First-principles data

Co-In compound CoIn<sub>3</sub> in No. 136
functional: r²SCAN
calculated electronic band gap: 0.00 eV

Gd2Ti2O7 in Fd-3m
functional: r²SCAN
calculated electronic band gap: 3.18 eV
lab value: band gap = 3.5 eV (cubic pyrochlore)

K4TeO5 in I4
functional: evGW0
calculated electronic band gap: 5.02 eV

defect chalcopyrite cadmium gallium selenide, start: r²SCAN
functional: GW (G0W0 from r²SCAN)
calculated electronic band gap: 2.80 eV
lab value: band gap = 2.43 eV (defect chalcopyrite, 298 K)